According to GGA-PBEsol, zincblende SiGe(110) surface (H-terminated 17.7 Å slab) has a distance between the film's outermost nuclei other than H of 15.66 Å and a shortest distance between two atoms other than H of 2.390 Å.

At the GGA-PBE level, the (0001) surface of hexagonal diamond Si (space group P63/mmc) (12.7 Å film, hydrogen-capped) shows a distance between the film's outermost nuclei other than H of 10.29 Å and a shortest distance between two atoms other than H of 2.355 Å.

According to GGA-PBE, the (11-20) surface of hexagonal-diamond Ge (space group P63/mmc) (8.1 Å film, hydrogen-capped) has a distance between the film's outermost nuclei other than H of 5.975 Å and a shortest distance between two atoms other than H of 2.460 Å.